## LiMgH3 (space group R3c)
r2SCAN results
strength of the strongest infrared line: 2188 km/mol per formula unit
strength per volume of all the infrared lines: 183.66 km/mol per Å³
share of the strongest infrared line in the strength of all: 25 %
highest vibration at Γ, without the longitudinal shift: 1430 cm⁻¹